First-principles data

At the r2SCAN level, KCaI2Br [P1, no. 1] shows an electron band mass of 0.35 m0.